Computed values

Q: What does SevenNet-0 (machine-learned potential) give for tetragonal NdBiSbO4I (I4/mmm)?
A: The volume is 19 Å3/atom.

Task: estimate the r2SCAN+D3(BJ) result for neutral Cd on the Zn site in orthorhombic Zn2CdTe3 (Cmc21) (36-atom cell, from the pure elements) (remark: doubtful: it includes the strain energy of another functional's geometry).
Answer: E_f 0.0 eV

Task: estimate the HSEsol result for the (010) surface plane of monoclinic Ti2Nb2CN3 (C2/m) (6.1 Å film).
Answer: calculated energy band gap 0.0 eV

Task: estimate the vdW-DF-cx result for a film with its surfaces parallel to the (100) planes of SrPd2P4 (about 10 Å thick (on the ordered crystal's own axes)).
Answer: density of states within about 0.2 eV of the Fermi energy 0.172 states/eV per atom

Task: estimate the rVV10 result for vanadium replacing Nb (site 2 of 2) in trigonal Nb2W2S5Te3 (P3m1) (1 in 6).
Answer: density of states within about 0.4 eV of the Fermi energy 0.424 states/eV per atom and highest spin magnetic moment among all atomic sites 1.030 μB

Q: What does r2SCAN+rVV10 give for a neutral Se vacancy defect (site 4 of 6) in monoclinic WMo3Se6Te2 (Pm) (24-atom cell, from the pure elements)?
A: The E_f is 3.4 eV.

Task: estimate the rMS-RPBEl result for hexagonal Sc3Zn4SnSi (P-6).
Answer: volume 18 Å3/atom

Task: estimate the DFT (r2SCAN) result for neutral Se on the S site in trigonal Be2Zn4SSe5 (P3m1) (48-atom cell, from the pure elements).
Answer: E_f 0.4 eV